We ran RS-DDH on BFCl2 (space group No. 63) (at 6 GPa) and found that its calculated bandgap energy is 8.03 eV. When ZrSi2 (space group Cmmm) is calculated with HSE06, the calculated bandgap energy is 0.00 eV. As measured, ZrSi2 (phase not stated) has a band gap of 0 eV (metallic, no gap). We ran PBEsol on LaCuAl2Ga (space group I4mm) (+1.5% biaxial strain in the (001) plane) and found that its calculated bandgap energy is 0.00 eV. When RbK3Na2As2 (space group P3m1) (-1% uniaxial strain along [11-20]) is calculated with N12-SX, the calculated bandgap energy is 0.66 eV.